Within PET-OMat-S (machine-learned potential), cubic Mo₃Cd (Pm3̄n, #223) is found to have a single-crystal elastic constant C11 of 264.5 GPa, a single-crystal elastic constant C12 of 151.5 GPa and a single-crystal elastic constant C44 of -5.84 GPa. tetragonal Ag₂PdAuSn₂ (P4/nmm, #129) (constrained to the Cu₂PdAuSn₂ lattice) was studied in rMS-RPBEl, where its density of states N(E) averaged over approximately EF ± 0.4 eV equals 0.305 states/eV per atom.